Formula	Symmetry	Case	Method	Remark	Calculated widest DOS gap near the Fermi level EF [eV]	Calculated HOMO-LUMO gap [eV]
Pb7SnS6Se2	P-1	Bi substituting for Pb (next to 5 S and 1 Se), 1 in 14	TASK	doubtful: the cells may differ in a second way, such as a distortion that only some of them made, so their differences needn't come from the stated change	1.164	0.000